Calculated properties

crystal & system & method & remark & result \\
\hline
180° ferroelectric domain wall parallel to (100) in the polar orthorhombic (Pca2_1) phase of ZrO$_2$ & with the tetragonal pattern reversed and the polar layers in register, at -1% biaxial strain across the polar axis & DFT (r2SCAN) & not checked against measurements & wall energy 211.2 mJ/m²; barrier for the whole wall to move one step (with oxygen crossing the cation plane) 27.3 mJ/m²; change in polarization across the wall (with oxygen crossing the cation plane) 133.3 μC/cm² \\
(10$\bar{1}$0) 180° domain wall in wurtzite GaP & the zigzag inversion boundary IDB*, at +3% biaxial strain across the polar axis & HSE06 on r2SCAN+rVV10 geometries & not checked against measurements & wall energy 187.2 mJ/m²; barrier for the whole wall to move one step 459.3 mJ/m² \\
the 180° domain wall on (100) in polar orthorhombic (Pca21) HfO2 & with the tetragonal pattern kept and the polar layers shifted by half a cell, at -2% biaxial strain across the polar axis & HSE06 on r2SCAN+rVV10 geometries & not checked against measurements & wall energy 517.6 mJ/m² \\
the 180° domain wall on (10-10) in wurtzite Al0.926Zn0.037Ti0.037N & the zigzag inversion boundary IDB*, one random arrangement of 216 sites & r2SCAN+rVV10 & not checked against measurements & wall energy 237 mJ/m²; mean barrier for the wall to move one step, held flat 490 mJ/m² \\
(11$\bar{2}$0) 180° domain wall in wurtzite Zn$_{0.750}$Mg$_{0.250}$O & the armchair inversion boundary, one random arrangement of 240 sites & r2SCAN+rVV10 & not checked against measurements & wall energy 199 mJ/m²; mean barrier for the wall to move one step, held flat 120 mJ/m² \\
(10$\bar{1}$0) 180° domain wall in wurtzite Al$_{0.500}$Sc$_{0.250}$Y$_{0.250}$N & the zigzag inversion boundary IDB*, one random arrangement of 216 sites & HSE06 on r2SCAN+rVV10 geometries & not checked against measurements & wall energy 147 mJ/m²; mean barrier for the wall to move one step, held flat 220 mJ/m² \\
90° head-to-tail DW on (101) in o-Hf$_{0.5}$Zr$_{0.5}$O$_2$ (Pca2_1) & a twin that exchanges a and c, by the operation (c,-b,a), cations ordered in planes that alternate along b & DFT-PBEsol & not checked against measurements & wall energy 557.5 mJ/m²; barrier for the whole wall to move one step (with oxygen staying in its cation tetrahedron) 88.9 mJ/m²; change in polarization across the wall (with oxygen staying in its cation tetrahedron) 75.7 μC/cm² \\
(21$\bar{3}$0) 180° domain wall in wurtzite GaN & an IDB* with a kink every 2½ cells, whose step moves those kinks, at +4% biaxial strain across the polar axis & DFT (r2SCAN) & not checked against measurements & wall energy 286.2 mJ/m²; barrier for the whole wall to move one step 158.8 mJ/m²; change in polarization across the wall 240.2 μC/cm² \\
(10$\bar{1}$0) 180° domain wall in wurtzite CuI & the zigzag inversion boundary IDB* & DFT (r2SCAN) & not checked against measurements & wall energy 15.6 mJ/m²; barrier for the whole wall to move one step 118.6 mJ/m²; change in polarization across the wall 52.3 μC/cm² \\
(10$\bar{1}$0) 180° domain wall in wurtzite Al$_{0.833}$Mg$_{0.111}$Ta$_{0.056}$N & the zigzag inversion boundary IDB*, one random arrangement of 216 sites & PBEsol on r2SCAN+rVV10 geometries & not checked against measurements & wall energy 220 mJ/m²; mean barrier for the wall to move one step, held flat 343 mJ/m² \\
(21$\bar{3}$0) 180° domain wall in wurtzite Al$_{0.167}$Ga$_{0.833}$N & an IDB* with a kink every 2½ cells, whose step moves those kinks, one random arrangement of 216 sites & LDA on r2SCAN+rVV10 geometries & not checked against measurements & wall energy 383 mJ/m² \\
(31$\bar{4}$0) 180° domain wall in wurtzite AlP & an IDB* with a kink every 3½ cells, whose step moves those kinks, at +3% biaxial strain across the polar axis & DFT-PBEsol & not checked against measurements & wall energy 174.4 mJ/m²; barrier for the whole wall to move one step 93.9 mJ/m²; change in polarization across the wall 172.6 μC/cm² \\
(31$\bar{4}$0) 180° domain wall in wurtzite CuBr & an IDB* with a kink every 3½ cells, whose step moves those kinks & DFT-PBEsol & not checked against measurements & wall energy -9.6 mJ/m²; barrier for the whole wall to move one step 30.1 mJ/m²; change in polarization across the wall 60.4 μC/cm² \\
(11$\bar{2}$0) 180° domain wall in wurtzite Al$_{0.542}$Sc$_{0.458}$N & the armchair inversion boundary, one random arrangement of 240 sites & r2SCAN on r2SCAN+rVV10 geometries & not checked against measurements & wall energy 161 mJ/m²; mean barrier for the wall to move one step, held flat 119 mJ/m² \\
(21$\bar{3}$0) 180° domain wall in wurtzite MgTe & an IDB* with a kink every 2½ cells, whose step moves those kinks & DFT-PBEsol & not checked against measurements & wall energy 73.8 mJ/m²; barrier for the whole wall to move one step 51.5 mJ/m²; change in polarization across the wall 87.2 μC/cm² \\
(21$\bar{3}$0) 180° domain wall in wurtzite Al$_{0.667}$Y$_{0.333}$N & an IDB* with a kink every 2½ cells, whose step moves those kinks, one random arrangement of 216 sites & PBEsol on r2SCAN+rVV10 geometries & not checked against measurements & wall energy 200 mJ/m² \\